Calculated properties

## a-HfO2 slab with 6.7 surface OH per nm², reaction O-H* + HfCl4 → O-HfCl3* + HCl at a full inhibitor layer of 1,2-ethanedithiol (bound by ethanedithiol + OH* → C2H5S2* + H2O; 3.3 per nm²), A = 1.19 nm² per cell
ωB97M-V//r2SCAN+rVV10 results
remark: not checked against measurements; an unconfirmed saddle; one patch of a glass that a learned potential made
transition-state energy referenced to the reactants at infinite separation: -0.10 eV
barrier height measured from the adsorbed state: 1.16 eV
transition-state destabilization by the inhibitor (positive if raised), inhibited minus uninhibited surface at their respective best sites: 1.50 eV

## bare W(110), MoCl5 adsorbed on a full inhibitor layer of benzoic acid (bound by PhCOOH → C7H5O2* + ½ H2; 2.0 per nm²), less one molecule per cell,, 1.48 nm² cell
transition-state theory on optB88-vdW//r2SCAN+rVV10 results
remark: not checked against measurements; with estimated vibrations
Arrhenius activation energy of molecular desorption at 400 °C: 6.15 eV
log10 of the rate coefficient for molecular desorption in s⁻¹ at 250 °C: -40.6
log10 of the rate coefficient for molecular desorption in s⁻¹ at 400 °C: -27.4
log10 of the rate coefficient for molecular desorption in s⁻¹ at 550 °C: -19.0